With LDA on rescaled PBEsol geometries, we obtain for the solute element Fe at the (111)-oriented free surface of platinum (Pt) (Fm-3m) (unreconstructed, with the B step (close-packed, with a triangular microfacet), on the vicinal (332) surface with terraces 12.8 Å wide, one Fe per 8.3 Å of step, with Fe in place of a top-layer Pt atom at the step's foot) a local magnetic moment on Fe of 3.1 μB.